DFT results

- Mg5S2Te3 [I-4m2], +5.4% shear strain between [110] and [001]: r²SCAN lowest optical phonon frequency at Γ (imaginary shown as negative) 44.16 cm^-1, mean electronic dielectric constant ε_∞ 4.664, long-wavelength refractive index n_∞ averaged over polarisation directions 2.160
- InCdSb [#186]: OFR2 theoretical E_g 0.0 eV
- MgAl2Se4 [#111]: PET-OMAD-S (machine-learned potential) modulus of rigidity (Hill average) 19.39 GPa, Hill-averaged Young's modulus 50.17 GPa, C11 61.71 GPa, C12 44.24 GPa, C13 26.45 GPa, C33 53.22 GPa
- Sr2BiBr2 [#139]: AM05 (remark: doubtful) density of electronic states g(E) within roughly 0.2 eV on either side of the Fermi level 0.587 states/eV per atom
- TiZr [#11], in the TiTa lattice: r²SCAN (remark: doubtful) avg. Fermi velocity v_F 2.576 10⁵ m/s
- Ba2YO3F [#129]: HSEsol average electron effective mass 0.66 m₀
- VWIrAu [#47]: PBEsol E_form -0.1 eV atom⁻¹
- ZrInSi2 [#123]: PET-OMAD-S (machine-learned potential) bulk elastic modulus 105 GPa
- CdMn2TiO6 [R3], on the lattice of CdMn2SnO6: PBEsol+U maximum local spin moment 4.580 μ_B
- BaSiN2 [#122]: SOGGA11 (remark: without LO-TO splitting) highest Γ-point phonon frequency 1001 cm^-1
- PtAg [#166], in the PtPd lattice: LDA (VWN) density of electronic states g(E) within roughly 0.2 eV on either side of the Fermi level 0.383 states/eV per atom, avg. Fermi velocity v_F 8.557 10⁵ m/s
- TaNb2Au6 [#166]: PBEsol theoretical E_g 0.0 eV
- In2GaAl2N5 [R3m]: r²SCAN lowest optical phonon frequency at Γ (imaginary shown as negative) 61.40 cm^-1, mean phonon thermal conductivity κ_ph at a temperature of 300 K 62.46 W m-1 K-1, κ_L (⊥ c, 300 K) 79.00 W m-1 K-1, isotopically pure lattice thermal conductivity κ_pure at 300 K, averaged over x, y and z 64.38 W m-1 K-1
- MoSbBi [#139], under biaxial strain of +1.5% in the (001) plane: r2SCAN+rVV10 (remark: doubtful) density of electronic states g(E) within roughly 0.2 eV on either side of the Fermi level 0.522 states/eV per atom
- K2AlInTe4 [#121]: PBEsol atomic volume 32 Å³ per atom
- Rb6Cl2IBr3 [#5]: PBEsol static dielectric constant κ 6